1. Sn₂PdCa₂ in P4/mbm: r²SCAN product of resistivity and electron mean free path along the least favourable axis 50.8 ×10⁻¹⁶ Ω m²